DFT results

Compound	Space group	Case	Method	Remark	Result	observed
orthorhombic GaNi₂Ta₂	No. 65	-	DFT-PBEsol	without LO-TO splitting	highest-frequency Γ mode without LO–TO splitting 309 1/cm	-
Li6AsSb	P-6m2	-	hybrid DFT (HSE06)	-	cell volume per atom 18 Å³ per atom	-
P2Se	P21/m	+1.5% biaxial strain in the (001) plane, other dimensions held	rVV10	without LO-TO splitting	highest-frequency Γ mode without LO–TO splitting 432 1/cm	-
hexagonal LaScO₃ (lanthanum scandate)	No. 187	-	r2SCAN+D3(BJ)	-	highest Gamma-point phonon wavenumber of the calculated cell 662.2 1/cm	-
A-type yttrium oxide	No. 164	+1.5% strain applied along the [11̄00] axis	DFT (r2SCAN)	-	a 3.688 Å; c-axis length 5.838 Å; ρ_calc 5.525 g/cm³; ⟨dNN⟩ 2.267 Å; distance from yttrium to the closest atom in its first coordination shell 2.201 Å; maximum distance from Y to its first-shell neighbors 2.635 Å	unstrained Y2O3 (cubic, Ia-3): density = 5.03 g/cm³ (theoretical density)
CoSi	Pnma	-	HISS	-	electronic density of states near the Fermi level (within about 0.4 eV) 0.188 states/eV per atom	-
trigonal Ga₅ScN₆	No. 156	-	TPSS	-	CBM effective mass 0.19 m₀	-
tetragonal CdLiRbS₂	No. 119	-	rSCAN	-	computed smallest direct gap 2.466 eV	-